Calculated properties

Task: estimate the N12 result for La₂FeRuAl₆ (P4/mmm) (periodic 2/2 multilayer).
Answer: volume 19.4 Å^3/atom

Task: estimate the DFT-PBEsol result for CsKBa₂Sb₂ (P6̄m2) (periodic 2/2 multilayer) (remark: doubtful).
Answer: mean electronic dielectric constant ε∞ 9.957 and n_avg (long-wavelength limit, mean over directions) 3.155

Q: What does SCAN give for MgAlGaSe₄ (P222) (periodic 1/1 multilayer) (remark: doubtful)?
A: The directionally averaged hole effective mass (harmonic mean) is 1.253 m0.

Q: What does MEAM (force field) give for Fe₄Co₂MnNi (Pmmm) (periodic 1/1 multilayer)?
A: The volume is 11.6 Å^3/atom.

Q: What does DFT-HSE06 give for LaAuInGa2 (Imm2)?
A: The volume is 22.2 Å^3/atom.

Task: estimate the DFT-r2SCAN result for MoCoRhGa (P4/mmm) (periodic 2/2 multilayer).
Answer: calculated VBM–CBM gap 0.00 eV

Task: estimate the PET-OMat-S (machine-learned potential) result for CoPdPt6Si4 (Pm).
Answer: elastic Debye temperature θD 213.5 K

Q: What does vdW-DF3-opt2 give for HfTi₂AlN (Cmcm)?
A: The density of electronic states g(E) within roughly 0.4 eV on either side of the Fermi level is 0.582 states/eV per atom.

Task: estimate the DFT (LDA) result for TaNbRu₂Co₂Al₂ (P4̄m2) (periodic 1/1 multilayer).
Answer: magnetic moment per atom 0.11 μB/atom

Q: What does DFT-r2SCAN give for HfNbPt2Ge2 (Pmn21)?
A: The calculated VBM–CBM gap is 0.00 eV.

Q: What does MACE-MPA-0 (machine-learned potential) give for RhSnPb (Cmce) (periodic 1/1 multilayer)?
A: The bulk modulus K is 85 GPa.

Q: What does PET-OMat-S (machine-learned potential) give for silicon ditelluride (SiTe₂) (Pa3̄)?
A: The formation energy from the elements is 0.16 eV per atom.